With ωB97X-D3(BJ), we obtain for gaseous MnCp(CO)(NH3) (name: ammine(carbonyl)(cyclopentadienyl)manganese) (remark: a ground state's spin is unsure) a ZPE of 3.577 eV.